| formula | space group | case | functional | remark | result |
|---|---|---|---|---|---|
| Al7BN8 | Cm | K on Al's site, an ordered alloy, on the 4b site with 4 N neighbours at a mean 1.90 Å | HSE06 | a lower state may be missing | ZPL position for electron capture by a center of charge -1 3.09 eV; relaxation energy E_rel (electron capture, initial charge -1) 0.87 eV; average phonon energy for electron capture in charge state -1 80 meV; Huang–Rhys factor (lower bound) for electron capture in the -1 charge state 10.9; configuration-coordinate crossing-point barrier for electron capture by the -1 charge state 1.41 eV; peak emission energy Eem for electron capture at charge -1 (if radiative) 2.22 eV |
| initially clean Cu(111) with 1.5 I atoms added per nm² | - | recoil ejection of CuI from the surface, collective kick of the CuI unit (shared ligands in) along the surface normal, outward, 9 Cu–Cu and 2 I–Cu bonds to the surface, Cu at −2.22 Å relative to the highest atom, 0.66 nm² cell, 0 K, one 5.343 eV trajectory | r2SCAN molecular dynamics | - | backward pull on the CuI unit 23.72 fs into the trajectory 1.61 eV/Å; backward pull on the CuI unit 48.87 fs into the trajectory 1.64 eV/Å; backward pull on the CuI unit 75.71 fs into the trajectory 1.71 eV/Å; backward pull on the CuI unit 105.79 fs into the trajectory 1.60 eV/Å; backward pull on the CuI unit 141.14 fs into the trajectory 1.32 eV/Å; backward pull on the CuI unit 188.97 fs into the trajectory 1.01 eV/Å |
| transition state of the gas-phase abstraction Al(CH3CH(CH3)O)(CH3)2 + F → Al(CH3CH(CH3)O)(CH2)(CH3) + HF | - | S = 1/2 pathway | ωB97X-D3(BJ) | - | breaking carbon–hydrogen bond distance 1.71 Å; Mayer bond order of the scissile carbon–hydrogen bond 0.25; r(F–H) for the bond being formed 1.01 Å; Mayer bond index for the forming F-H bond 0.70 |
| monoclinic HfO2 | P21/c | Si on Hf's site next to W on Hf's site, charge -1, spin 1/2, about C1 symmetry, nucleus: Si with 3 O at 1.67 to 1.70 Å, part of the defect, 4.2 Å from the atom with the most spin | HSE06 | may be spin-contaminated; the isotropic part lacks core polarization | ²⁹Si Fermi contact term 1749 MHz; anisotropic ²⁹Si hyperfine constant b (A∥ = a + 2b) 59.3 MHz |